{"compound": "Ba2H3I", "space_group": "P-3m1", "method": "LDA", "remark": "without LO-TO splitting", "highest Γ-point phonon frequency [cm⁻¹]": 900}
{"compound": "La2GeMoO8", "space_group": "I-4", "system": "+1.6% biaxial strain in the (001) plane", "method": "PBEsol", "remark": "without LO-TO splitting", "highest Γ-point phonon frequency [cm⁻¹]": 870}
{"compound": "NbPt2Cu", "space_group": "P4/mmm", "method": "PBEsol", "V/N [Å^3/atom]": 14.7}
{"compound": "La3Rh2In3", "space_group": "P-62m", "method": "r2SCAN", "density of electronic states g(E) within roughly 0.2 eV on either side of the Fermi level [states/eV per atom]": 0.680}